Calculated properties

* beryllium sodium tin selenide BeNa2SnSe4 [I-42m]: DFT (PBEsol) density 3.896 g/cm³, mean distance to the nearest neighbour 2.433 Å, lattice constant a 5.487 Å, lattice constant c 13.86 Å, mean distance from Na to its 4 nearest neighbours 2.825 Å